First-principles data

When cubic SrTiO$_{3}$(100)/cubic AlAs(100), lattice match 2 is calculated with r2SCAN+rVV10, the work of separation is 1.82 J/m², the shortest distance across is 1.82 Å and the interface dipole is -1.49 eV.